Computed values

monoclinic Zr₂Ti₃Ni₄ (P2₁/c) by r²SCAN -> Fermi-level DOS projected onto Zr 4d orbitals (per eV per Zr atom) 0.88, Fermi-level DOS projected onto Ti 3d orbitals (per eV per Ti atom) 1.07, Fermi-level DOS projected onto Ni 3d orbitals (per eV per Ni atom) 0.41
NiPtSb4 (P2/m) by r²SCAN -> Fermi-level DOS projected onto Ni 3d orbitals (per eV per Ni atom) 0.40, Fermi-level DOS projected onto Pt 5d orbitals (per eV per Pt atom) 0.16, Fermi-level DOS projected onto Sb 5s orbitals (per eV per Sb atom) 0.056, Fermi-level DOS projected onto Sb 5p orbitals (per eV per Sb atom) 0.27
tetragonal CaAu₂Zn₆ (P4/mmm) by r²SCAN -> Fermi-level DOS projected onto Ca 3d orbitals (per eV per Ca atom) 0.35, Fermi-level DOS projected onto Au 5d orbitals (per eV per Au atom) 0.064, Fermi-level DOS projected onto Zn 3d orbitals (per eV per Zn atom) 0.006
hexagonal Y₂RhAl₃ (P6₃/mmc) by r²SCAN -> Fermi-level DOS projected onto Y 4d orbitals (per eV per Y atom) 0.82, Fermi-level DOS projected onto Rh 4d orbitals (per eV per Rh atom) 0.50, Fermi-level DOS projected onto Al 3p orbitals (per eV per Al atom) 0.22
orthorhombic Pt₃Ag (Cmmm) by r²SCAN -> Fermi-level DOS projected onto Pt 5d orbitals (per eV per Pt atom) 0.96, Fermi-level DOS projected onto Ag 4d orbitals (per eV per Ag atom) 0.068
BaPd4Bi2 (I4/mcm) by r²SCAN -> Fermi-level DOS projected onto Ba 5d orbitals (per eV per Ba atom) 0.44, Fermi-level DOS projected onto Pd 4d orbitals (per eV per Pd atom) 0.36, Fermi-level DOS projected onto Bi 6s orbitals (per eV per Bi atom) 0.095, Fermi-level DOS projected onto Bi 6p orbitals (per eV per Bi atom) 0.69
Mg5AuGa2 (Pbam) by r²SCAN -> Fermi-level DOS projected onto Au 5d orbitals (per eV per Au atom) 0.044, Fermi-level DOS projected onto Ga 4s orbitals (per eV per Ga atom) 0.070, Fermi-level DOS projected onto Ga 4p orbitals (per eV per Ga atom) 0.62
tetragonal Y₃In₄Ge (I4/mcm) by r²SCAN -> Fermi-level DOS projected onto Y 4d orbitals (per eV per Y atom) 0.60, Fermi-level DOS projected onto In 5s orbitals (per eV per In atom) 0.031, Fermi-level DOS projected onto In 5p orbitals (per eV per In atom) 0.27, Fermi-level DOS projected onto Ge 4s orbitals (per eV per Ge atom) 0.010, Fermi-level DOS projected onto Ge 4p orbitals (per eV per Ge atom) 0.63
orthorhombic Ca₃Pd (Cmcm) by r²SCAN -> Fermi-level DOS projected onto Ca 3d orbitals (per eV per Ca atom) 0.40, Fermi-level DOS projected onto Pd 4d orbitals (per eV per Pd atom) 0.062
hexagonal LaPdPt₃B (P6/mmm) by r²SCAN -> Fermi-level DOS projected onto La 5d orbitals (per eV per La atom) 0.51, Fermi-level DOS projected onto La 4f orbitals (per eV per La atom) 0.058, Fermi-level DOS projected onto Pd 4d orbitals (per eV per Pd atom) 0.19, Fermi-level DOS projected onto Pt 5d orbitals (per eV per Pt atom) 0.16, Fermi-level DOS projected onto B 2p orbitals (per eV per B atom) 0.21
BaAgSn2S4 (Cmcm) by r2SCAN+rVV10 -> Fermi-level DOS projected onto Ag 4d orbitals (per eV per Ag atom) 0.054, Fermi-level DOS projected onto Ba 5d orbitals (per eV per Ba atom) 0.12, Fermi-level DOS projected onto Sn 5s orbitals (per eV per Sn atom) 0.43, Fermi-level DOS projected onto Sn 5p orbitals (per eV per Sn atom) 0.091, Fermi-level DOS projected onto S 3p orbitals (per eV per S atom) 0.37
orthorhombic V₆CoRh₅ (Immm) by r²SCAN -> Fermi-level DOS projected onto V 3d orbitals (per eV per V atom) 1.25, Fermi-level DOS projected onto Co 3d orbitals (per eV per Co atom) 0.56, Fermi-level DOS projected onto Rh 4d orbitals (per eV per Rh atom) 0.41
Y4Se7 (P-42m) by r²SCAN -> Fermi-level DOS projected onto Y 4d orbitals (per eV per Y atom) 0.14, Fermi-level DOS projected onto Se 4p orbitals (per eV per Se atom) 0.090
orthorhombic La₂Cu₃Si (Fmmm) by r²SCAN -> Fermi-level DOS projected onto La 5d orbitals (per eV per La atom) 1.03, Fermi-level DOS projected onto La 4f orbitals (per eV per La atom) 0.089, Fermi-level DOS projected onto Cu 3d orbitals (per eV per Cu atom) 0.12, Fermi-level DOS projected onto Si 3p orbitals (per eV per Si atom) 0.52
orthorhombic LaCoSb (Cmcm) by r²SCAN -> Fermi-level DOS projected onto La 5d orbitals (per eV per La atom) 0.90, Fermi-level DOS projected onto La 4f orbitals (per eV per La atom) 0.080, Fermi-level DOS projected onto Co 3d orbitals (per eV per Co atom) 0.79, Fermi-level DOS projected onto Sb 5s orbitals (per eV per Sb atom) 0.006, Fermi-level DOS projected onto Sb 5p orbitals (per eV per Sb atom) 0.12
hexagonal AgTiS₂ (P6₃/mmc) by r²SCAN -> Fermi-level DOS projected onto Ag 4d orbitals (per eV per Ag atom) 0.020, Fermi-level DOS projected onto Ti 3d orbitals (per eV per Ti atom) 1.17, Fermi-level DOS projected onto S 3p orbitals (per eV per S atom) 0.097
hexagonal LaPt₂Au₃ (P6/mmm) by r²SCAN -> Fermi-level DOS projected onto La 5d orbitals (per eV per La atom) 0.31, Fermi-level DOS projected onto La 4f orbitals (per eV per La atom) 0.040, Fermi-level DOS projected onto Pt 5d orbitals (per eV per Pt atom) 0.12, Fermi-level DOS projected onto Au 5d orbitals (per eV per Au atom) 0.061
Pd2AgSb (Fm-3m) by r²SCAN -> Fermi-level DOS projected onto Pd 4d orbitals (per eV per Pd atom) 0.36, Fermi-level DOS projected onto Ag 4d orbitals (per eV per Ag atom) 0.071, Fermi-level DOS projected onto Sb 5s orbitals (per eV per Sb atom) 0.26, Fermi-level DOS projected onto Sb 5p orbitals (per eV per Sb atom) 0.51
hexagonal TaPt₃ (P6₃/mmc) by r²SCAN -> Fermi-level DOS projected onto Ta 5d orbitals (per eV per Ta atom) 0.76, Fermi-level DOS projected onto Pt 5d orbitals (per eV per Pt atom) 0.24
CaMgAuGa (Cmc21) by r²SCAN -> Fermi-level DOS projected onto Ca 3d orbitals (per eV per Ca atom) 0.39, Fermi-level DOS projected onto Au 5d orbitals (per eV per Au atom) 0.063, Fermi-level DOS projected onto Ga 4s orbitals (per eV per Ga atom) 0.029, Fermi-level DOS projected onto Ga 4p orbitals (per eV per Ga atom) 0.58
La5Si3 (P63/mcm) by r²SCAN -> Fermi-level DOS projected onto La 5d orbitals (per eV per La atom) 0.87, Fermi-level DOS projected onto La 4f orbitals (per eV per La atom) 0.068, Fermi-level DOS projected onto Si 3p orbitals (per eV per Si atom) 0.13
orthorhombic NiPt₆Al (Fmmm) by r²SCAN -> Fermi-level DOS projected onto Ni 3d orbitals (per eV per Ni atom) 1.06, Fermi-level DOS projected onto Pt 5d orbitals (per eV per Pt atom) 0.76, Fermi-level DOS projected onto Al 3p orbitals (per eV per Al atom) 0.14
Zr2CoAg (P4/mmm) by r²SCAN -> Fermi-level DOS projected onto Zr 4d orbitals (per eV per Zr atom) 1.10, Fermi-level DOS projected onto Co 3d orbitals (per eV per Co atom) 0.26, Fermi-level DOS projected onto Ag 4d orbitals (per eV per Ag atom) 0.071
Pd3PtSe8 (R-3m) by r2SCAN+rVV10 -> Fermi-level DOS projected onto Pd 4d orbitals (per eV per Pd atom) 0.12, Fermi-level DOS projected onto Pt 5d orbitals (per eV per Pt atom) 0.019, Fermi-level DOS projected onto Se 4p orbitals (per eV per Se atom) 0.19